DFT results

Si-Si bond of Si(OH)-Si at a corner of an H-terminated ten-atom silicon cluster (a (111) surface model), oxidized by H₂O₂ in the presence of HF in water, 3 additional explicit water molecules, 1 M preassociated etchant, stepwise oxidation by ωB97M-V/SMD//B3LYP-D4 (remark: this method missed its lab check; the change with temperature is unreliable) => ΔG‡ at 80 °C (maximum rise in G from the reactants or any prior minimum) 112.8 kJ/mol, log10 k (Eyring, per bond, k in s⁻¹, 80 °C, 1 M preassociated etchant) -3.8
water attack on the Si-O bond of Si(OH)₃-OH, assisted by HF, in aqueous solution, associative pathway, 3 additional explicit waters, etchant concentration 1 mol/L by ωB97M-V/SMD//B3LYP-D4 (remark: this method missed its lab check; the change with temperature is unreliable) => ΔG‡ at 80 °C (maximum rise in G from the reactants or any prior minimum) 94.8 kJ/mol, log₁₀(k_TST/s⁻¹) per bond (80 °C, [etchant] = 1 M) -1.2
joint attack of HF and H₃O⁺ on SiF₃-OTi(OH)₃ (a cluster representing titanium silicate) that breaks the Si–O bond in water, 3 extra explicit H2O, [preassociated etchant] = 1 M, associative mechanism by ωB97M-V/SMD//B3LYP-D4 (remark: this method missed its lab check; the change with temperature is unreliable; the metal has fewer neighbors than in many solids, so may react far more easily than its film; the metal may hold too few waters; forms with a further bridge, which can be much lower, were left out) => maximum Gibbs energy rise from the reactants or any on- or off-path minimum to a later transition state at 80 °C 32.8 kJ/mol, log10 k (Eyring, per bond, k in s⁻¹, 80 °C, 1 M preassociated etchant) 8.0
In-N bond breaking by HF(aq) in InN modeled as an InF₂(H₂O)-NHIn(OH)₂(H₂O) cluster, 3 additional explicit water molecules, 1 M etchant, pathway in which the metal first binds the incoming group by ωB97M-V/SMD//B3LYP-D4 (remark: this method missed its lab check; the change with temperature is unreliable; the metal has fewer neighbors than in many solids, so may react far more easily than its film; the metal may hold too few waters; ωB97M-V's barriers on metals are below measured ones; forms with a further bridge, which can be much lower, were left out) => ΔG‡ at 80 °C (maximum rise in G from the reactants or any prior minimum) 78.1 kJ/mol, log₁₀(k_TST/s⁻¹) per bond (80 °C, [etchant] = 1 M) 1.3
the aqueous cleavage of the Si-H bond of SiH(GeH3)2-H (a cluster model of SiGe) by water (helped by H3PO4), 3 further explicit waters, etchant at 1 mol/L, direct path with no adduct by ωB97M-V/SMD//B3LYP-D4 (remark: this method missed its lab check; the change with temperature is unreliable) => ΔG‡ at 80 °C (maximum rise in G from the reactants or any prior minimum) 150.2 kJ/mol, log₁₀(k_TST/s⁻¹) per bond (80 °C, [etchant] = 1 M) -9.4, ΔG‡ at 160 °C (maximum rise in G from the reactants or any prior minimum) 166.1 kJ/mol, log₁₀(k_TST/s⁻¹) per bond (160 °C, [etchant] = 1 M) -7.1
aqueous cleavage of the Al-O bond of Al(OH)2(H2O)-OSi(OH)3 (a cluster model of a silicate of Al) by water (helped by NH3), extra explicit H2O: 3, etchant: 1 mol/L, reaction type: hydrolysis by ωB97M-V/SMD//B3LYP-D4 (remark: this method missed its lab check; the change with temperature is unreliable; the metal has fewer neighbors than in many solids, so may react far more easily than its film; the metal may hold too few waters; ωB97M-V's barriers on metals are below measured ones; forms with a further bridge, which can be much lower, were left out) => ΔG‡ at 80 °C (maximum rise in G from the reactants or any prior minimum) 70.0 kJ/mol, log₁₀(k_TST/s⁻¹) per bond (80 °C, [etchant] = 1 M) 2.5
the aqueous cleavage of the Si-Si bond of Si(SiH3)(OH)2-SiH3 (a cluster model of silicon) by water, 4 further explicit waters, in pure water, direct path with no adduct by ωB97M-V/SMD//B3LYP-D4 (remark: this method missed its lab check; the change with temperature is unreliable) => ΔG‡ at 80 °C (maximum rise in G from the reactants or any prior minimum) 99.2 kJ/mol, log10 of the per-bond transition state theory rate in s⁻¹ at 80 °C in pure H2O -1.8, ΔG‡ at 160 °C (maximum rise in G from the reactants or any prior minimum) 115.6 kJ/mol, log10 of the per-bond transition state theory rate in s⁻¹ at 160 °C in pure H2O -1.0
the aqueous cleavage of the Al-N bond of AlCl2(H2O)-NH2 (a cluster model of AlN) by OH⁻, 3 further explicit waters, etchant at 1 mol/L, hydrolysis by ωB97M-V/SMD//B3LYP-D4 (remark: this method missed its lab check; the change with temperature is unreliable; the metal has fewer neighbors than in many solids, so may react far more easily than its film; the metal may hold too few waters; ωB97M-V's barriers on metals are below measured ones) => ΔG‡ at 80 °C (maximum rise in G from the reactants or any prior minimum) 29.5 kJ/mol, log₁₀(k_TST/s⁻¹) per bond (80 °C, [etchant] = 1 M) 8.5